Simulation summary

## BiSbSeTe2, Te-site Br (next to 3 Bi) in a sheet, 12.5% Br substitution
HSE12s results
calculated largest energy gap near the Fermi level: 0.808 eV
calculated energy gap between occupied and unoccupied states: 0.000 eV

## Li2ThAs2 [P-3m1], As-site Se, 1/18 substitution
SOGGA11 results
calculated largest energy gap near the Fermi level: 1.010 eV
calculated energy gap between occupied and unoccupied states: 0.000 eV